DFT results

GeSi3O8 in C2, -3% uniaxial strain parallel to [001]
functional: DFT-LDA
energy relative to the unstrained cell: 1.781 meV/atom
uniaxial stress, positive in tension: -1.445 GPa